First-principles data

DFT-LDA predicts that BaBi2Te4 [R-3m] has an elastic stiffness c13 of 33.57 GPa, an elastic stiffness c33 of 59.44 GPa, an elastic stiffness c44 of 38.44 GPa and a ν (Hill average) of 0.273.
DFT-LDA gives Pd2PtAl [P4/mmm] an elastic stiffness c13 of 206.6 GPa, an elastic stiffness c33 of 270.4 GPa, an elastic stiffness c44 of 108.0 GPa, a ν (Hill average) of 0.359, an aggregate compressional wave velocity VP of 4.982 km/s and a speed of sound (shear waves, polycrystal) of 2.339 km/s.
GGA-PBEsol gives HfInSe2 [R-3m] an elastic stiffness c13 of 8.54 GPa, an elastic stiffness c33 of 88.47 GPa, an elastic stiffness c44 of 0.90 GPa, a Drude plasma energy ħω_p averaged over directions of 4.286 eV, an ab-plane unscreened plasma frequency of 4.955 eV and a ħω_p,c of 2.448 eV.
HSE06 hybrid DFT predicts that RhCuGa2 [I-4m2] has an elastic stiffness c13 of 94.88 GPa, an elastic stiffness c33 of 237.9 GPa, an elastic stiffness c44 of 65.02 GPa and a ν (Hill average) of 0.348.
GGA-PBEsol gives Rb2KAt3 [P-3m1] an elastic stiffness c13 of 8.75 GPa, an elastic stiffness c33 of 13.72 GPa, an elastic stiffness c44 of 8.52 GPa, a ν (Hill average) of 0.299, an aggregate compressional wave velocity VP of 1.902 km/s and a speed of sound (shear waves, polycrystal) of 1.019 km/s.
GGA-PBEsol predicts that Sn3Ge2SiN8 [R3m] has an elastic stiffness c13 of 98.92 GPa, an elastic stiffness c33 of 451.0 GPa, an elastic stiffness c44 of 125.0 GPa, a ν (Hill average) of 0.230, a Vickers hardness (empirical model) of 20.94 GPa and an aggregate compressional wave velocity VP of 7.642 km/s.
GGA-PBEsol gives KLuIn2Br6 [R3] an elastic stiffness c13 of 11.20 GPa, an elastic stiffness c33 of 11.58 GPa, an elastic stiffness c44 of 5.43 GPa, a ν (Hill average) of 0.395, an aggregate compressional wave velocity VP of 2.038 km/s and a speed of sound (shear waves, polycrystal) of 0.849 km/s.
GGA-PBEsol gives MgTiAgIn [P4mm] an elastic stiffness c13 of 70.44 GPa, an elastic stiffness c33 of 98.36 GPa, an elastic stiffness c44 of 55.05 GPa, a Drude plasma energy ħω_p averaged over directions of 3.920 eV, an ab-plane unscreened plasma frequency of 3.860 eV and a ħω_p,c of 4.036 eV.